r2SCAN+rVV10 run on monoclinic CuMgInTe3 (Cm) finished: modulus of rigidity = 17.6 GPa, E = 46.8 GPa, ν = 0.33, theoretical density = 5.22 g/cm3, bulk modulus = 46.4 GPa, universal anisotropy index A^U = 0.88
r2SCAN meta-GGA run on orthorhombic Sc2B3C2 (Cmmm) finished: optical dielectric constant (real part, 633 nm) = 1.2, absorptive part ε_2 of the complex permittivity for 633 nm light = 8.6
r2SCAN+rVV10 run on triclinic C3S8 (P-1) finished: distance to the convex hull = 226 meV per atom, cohesive energy E_c = 4.11 eV/atom, theoretical density = 2.17 g/cm3
r2SCAN with spin–orbit coupling run on monoclinic Rb2Bi2(SeO3)3F2 (Cm) finished: spin-splitting energy ΔE (VB) = 0.00 meV, valence-band spin-splitting coefficient α = 0.05 eV Å, conduction-electron spin splitting = 130 meV, spin-splitting parameter α of the conduction band = 0.69 eV Å